Computed values

formula; symmetry; case; theory; remark; result
the aqueous oxidation of the Si-Si bond of SiH(SiH3)2-SiH3 (a cluster model of silicon) by HO2⁻; -; 4 further explicit waters, etchant at 1 mol/L, an alternative to the lowest path found, multistep oxidation; r²SCAN-D4/SMD//B3LYP-D4; this method missed its lab check; Gibbs free energy barrier at 25 °C (largest rise from the reactants or any preceding minimum) 38.4 kJ mol⁻¹
MgZnO2; Pmc21; Ru substituting for Zn (RuZn), ordered alloy; hybrid DFT (HSE06); -; "zero-phonon line energy E_ZPL for capture of a hole by the defect with charge +1 1.95 eV; dFC (hole capture, initial charge state +1) 1.26 eV; mean phonon energy of the q → q + 1 hole-capture transition with q = +1 68 meV; S (Huang–Rhys, lower bound) for h⁺ capture at q = +1 18.7; ΔEb (classical, nonradiative hole capture, q = +1) 0.09 eV"
Pt2Si; I4/mmm; free-standing 0.65 nm diameter [110] nanowire, 12 atoms per repeat, as Pt8Si4; DFT (r2SCAN); "this method missed its lab check on elements' work functions; partly reconstructed from the ideal cut; counted from a Fermi level inside its gap"; work function 4.86 eV
amorphous 1:3:2 indium-gallium-zinc oxide; -; "O atom (bonded to 1 Ga and 2 Zn; 3.44 Å from the defect) at an O vacancy with one H 3.6 Å away (charge -1; as H on metal; the missing O was bonded to 1 Ga and 3 Zn; the metals nearest to the vacant site are Zn at 1.2 Å, Ga at 1.6 Å, Zn at 2.4 Å, Ga at 3.0 Å and Ga at 3.5 Å)"; DFT (r2SCAN); "not checked against measurements; a learned potential made the glass; metals trap two of the electrons, and in HSE06 such forms are almost never as stable as charge +1; without the cell's charged background, about 0.2 eV higher per unit of positive charge; with the core hole its sign may differ"; "initial-state oxygen 1s core-electron binding energy minus its mean value in the film without defects -0.28 eV; defect-induced initial-state shift in the O 1s binding energy of the same atom -0.09 eV"
amorphous oxide of In and Zn in the atomic ratio 1:5; -; "Zn atom (bonded to 4 O; 2.44 Å from the defect) at interstitial H (charge +1; as a hydroxyl; nearest metals Zn at 2.2 Å, Zn at 2.4 Å, Zn at 2.4 Å, Zn at 2.7 Å and In at 2.7 Å)"; DFT (r2SCAN); "such values missed their lab check; a learned potential made the glass; includes a lasting rearrangement of the glass"; "⁶⁷Zn NMR quadrupolar coupling parameter C_Q -14.4 MHz; electric field gradient asymmetry parameter 0.73"
SnO2 in non-crystalline form; -; one He atom, at one cell's bottleneck, in a ring of 4 Sn and 4 O atoms, centred 1.54 Å from the nearest atom of the undisturbed glass, closest contact He to O 1.95 Å; r²SCAN+rVV10; "not checked against measurements; a learned potential made the glass; bonds of the glass change"; "activation energy for permeation, from the gas phase to the top of the easiest path through the glass 1.51 eV; overall diffusion barrier along the optimal minimum-energy path (MEP) through the glass, referenced to the lowest-energy site 1.16 eV; permeation-barrier zero-point correction ΔE_ZPE 0.08 eV"
clean AlN(10-10) slab; -; "surface N atom (bonded to 3 Al, and to Hf of the adsorbate; 0.1 Å above the adsorbate-free surface's top heavy atom) beside intact adsorbed Hf(NEtMe)4, at a coverage of 0.59/nm²"; HSE06 ΔSCF on r²SCAN+rVV10 geometries; "its lab check passed, but had no case like this; partly dissociated, with a bond stretched by over 18%; at best metastable, as a reacted form is lower"; "N 1s binding energy (referenced to the vacuum level of the adsorbate-free surface, calibrated to one measured line) 401.55 eV; nitrogen 1s core-electron binding energy shift (ΔCEBE) from the same level in the substrate 0.43 eV"
indium gallium zinc oxide; P2/m; Li–F defect pair (Li_Zn–F_i), cation-ordered structure, total magnetic moment 2 μB for q = 0 and 1 μB for q = -1; HISS; "the same atoms are lower as another defect; such values missed their lab check"; "vertical PL energy, conduction band electron captured by the defect at q = 0 0.85 eV; vertical excitation energy from the defect level to the CBM, initial charge state -1 3.97 eV; vertical photoluminescence energy for hole capture at charge -1 0.07 eV; vertical optical transition energy for hole ionization at q = 0 3.20 eV"
slab model of the orthorhombic Pca21 ZrO2 (011) surface (free-standing, 8 cation layers); -; polarization along c, fluorine substituted for oxygen 2:1 on both surfaces, 3 O replaced per surface per 38 Å² cell; r²SCAN+rVV10; not checked against measurements; (d_7,8 − d_bulk)/d_bulk for cation planes numbered from the +P face -4.7 %
cadmium(II) telluride; F-43m; [211] tensile deformation with full transverse and shear relaxation; RPBE; -; "tensile stress (true) at 15% extension 4.19 GPa; tensile stress (true) at 15.7% extension 4.21 GPa; tensile stress (true) at 16.2% extension 4.18 GPa; tensile stress (true) at 16.9% extension 4.10 GPa; tensile stress (true) at 17.5% extension 3.94 GPa"
second intermediate in the aqueous cleavage of the Ge-O bond of Ge(OH)3-OGe(OH)3 (a cluster model of GeO2) by acid hydrolysis with H3O⁺; -; "2 further explicit waters, etchant at 1 mol/L, associative path; at this point: adduct"; ωB97M-V/SMD//B3LYP-D4; -; "Wiberg bond index (WBI) for the Ge-O bond to the departing group 0.44; q_IAO(central Ge) 1.76 e; q_IAO(leaving O) -0.79 e"
WO3 in non-crystalline form; -; reaction W-O + HCl → W-Cl + H-O of one molecule with one W-O bond, typical-bond average, N = 3; rev-vdW-DF2 on r²SCAN+rVV10 geometries; "the same calculation in r2SCAN+rVV10 missed its lab check on reaction energies; a learned potential made the glass; its cells are open ones, with large voids; the search is unsure in glasses with a metal; at some sites the attacked bond doesn't fully break"; product-state energy with the free molecule plus empty glass as the zero of energy (negative = more stable) -0.01 eV
an O vacancy near the interface of SiO2 on the polar faces of 4H-SiC (model 3); -; 2.3 Å into the amorphous SiO2 from interface 2, the C face, (000-1), of 4H-SiC against SiO2, at a site bonded to 2 Si; hybrid DFT (HSE06); "one site in one model; one charge is only metastable; this method missed its lab check; includes rebonding"; "optical charge-transition level from charge +1 to 0, relative to the 4H-SiC VBM 2.75 eV; Franck-Condon shift in the final state of the +1 → 0 charge transition 3.46 eV; mass-weighted atomic displacement on charge capture or emission, ΔQ (+1/0) 8.7 amu^½ Å"
α-quartz SiO2; P3221; Sn on Si's site next to interstitial Cu, charge +2, spin 1/2, about C1 symmetry, nucleus: Cu with 4 O at 1.87 to 2.22 Å, part of the defect and with the most spin; DD-PBE0 on HSE06 geometries; "transition-metal guests' couplings missed their lab check; the orbital term is left out, and may be large"; ⁶³Cu anisotropic hyperfine constant b (A∥ = a + 2b) 307 MHz
surface-bound HCl on aluminum-terminated Ni2Al3(10-11); -; -; rev-vdW-DF2; "this method missed its lab check on binding energies; some starts fell apart, so it may be short-lived"; "ΔG_ads (harmonic approximation, 200 °C, 10 Pa) 0.66 eV; ΔG_ads (harmonic approximation, 300 °C, 10 Pa) 0.85 eV; ΔG_ads (harmonic approximation, 400 °C, 10 Pa) 1.04 eV"
polar orthorhombic (Pca21) Hf0.5Zr0.5O2 with N on 3.12% of the anion sites and compensating vacancies on 1.56% of the O sites; -; polar-phase (001) in-plane lattice, ε∥ = 0%, this phase in its lowest-energy epitaxial orientation, single quasirandom Hf16Zr16O61N2 supercell; HSE06 on r²SCAN+rVV10 geometries; not checked against measurements; "highest occupied level relative to that of the polar Pca2_1 film, aligned at the anions 0.00 eV; conduction-band offset relative to the polar Pca21 film (anion-aligned) 0.00 eV"
clean Cu2O(111) slab; -; "B atom (in B2H6; bonded to 4 H, and to Cu of the surface) of reacted B2H6 (rearranged), at a coverage of 0.81/nm²"; HSE06 ΔSCF on r²SCAN+rVV10 geometries; "its lab check passed, but had no case like this; another termination may be more stable; the surface is metastable, as it has a lower form; includes a rearrangement of the slab; other products may be lower"; B 1s binding energy (referenced to the vacuum level of the adsorbate-free surface, calibrated to one measured line) 193.59 eV
Al(dmap)(CH3)2 adsorbed on Al/Ni-terminated NiAl(110) precovered with 2.4 dmap per nm²; -; 1.64 nm² cell, dmap: 1-dimethylamino-2-propoxide; rev-vdW-DF2; the layer has a lower arrangement that the search missed; "maximum Al–C bond distance in the adsorbate 1.98 angstrom; longest carbon-carbon bond length in the adsorbate 1.54 angstrom; Al-O bond length of the adsorbed species 1.77 angstrom; C-O bond length of the adsorbed species 1.41 angstrom; Al-N bond length of the adsorbed species 2.09 angstrom; maximum C–N bond distance in the adsorbate 1.49 angstrom"
O2* on Al/Cu-terminated θ-CuAl2(101); -; -; rev-vdW-DF2; "this method missed its lab check; some starts fell apart, so it may be short-lived"; "adsorption energy E_ads (negative = bound) -3.06 eV; ΔE_form (ref. H2O(g) and H2(g)) 1.79 eV"
gas-phase abstraction Ni(Me-amd)2 + H → Ni(CH3NC(CH3)NCH2)(Me-amd) + H2; -; Me-amd: N,N'-dimethylacetamidinate; ωB97X-D3(BJ); spin-contaminated; "S(products) − S(reactants) at 298 K and 1 bar 30.8 J/(mol K); zero-point energy correction to the reaction enthalpy -7.8 kJ mol⁻¹"
one O atom on free-standing monolayer 1H-MoS2 with one S vacancy in the upper face; -; where it lands from below; HSE06-D3(BJ) on r²SCAN+rVV10 geometries; -; calculated Γ-point band gap (80-atom sheet supercell) 1.70 eV
SiH3Cl* → SiH3* + Cl* on Si-terminated TaSi2(10-12) with 9.2 Cl nm⁻² preadsorbed; -; cell cross-section 1.53 nm^2; harmonic transition-state theory on rev-vdW-DF2; "this method missed its lab check on clean surfaces' barriers; the layer has a lower arrangement that the search missed; the barrier may be too high, as the path starts above the reactants' lowest state; the surface itself rearranges; counts from the reactant's rearranged layer; the top may be too high, as its layer is in a higher form than the reactant's; may include a further rebuilding of the surface; the layer is metastable"; common logarithm of the reaction probability per surface collision from the gas phase at 300 °C, layer blocking not included -27.5
Mo/Al(111) (single adatom, 1.5% biaxial compression); -; -; r²SCAN+rVV10; "a lower site may have been missed; functionals disagree on its spin"; "shortest distance to an Al atom at the transition state of the lowest-barrier hop 2.58 angstrom; zTS − z_top(clean) for the lowest-barrier hop 1.94 angstrom; size of the adatom's Hirshfeld spin moment at the activated state of the easiest hop 3.51 Bohr magnetons"
OH-terminated α-Al2O3(0001) with 15.3 bridging OH nm⁻²; -; band of the O-H stretch of hydrogen-bonded OH bonded to two Al (one mode per cell) at the reacting site after the step O-H* + RuCp2 → O-Ru(C5H5)* + CpH, supercell cross-section 1.4 nm²; r²SCAN+rVV10; "not checked against measurements; the product may have lower forms"; IR band intensity per simulation cell (electric field along the surface normal) 0.1 km/mol